Task: estimate the PBE result for the (010) MoZr2HfC4 surface (Cm) (t_film = 4.9 Å).
Answer: calculated band gap 0.00 eV

Task: estimate the LDA result for a sheet of Sn2S3Se (Cm) (1 layer).
Answer: calculated band gap 1.00 eV

Q: What does LDA give for a (110)-oriented film of AlLaGe (thickness ≈ 8 Å, Sn substituted for the outermost Al)?
A: The calculated band gap is 0.00 eV.

Task: estimate the GLLB-SC result for a sheet of W2SSe3 (C2/m) (2 layers).
Answer: calculated band gap 2.04 eV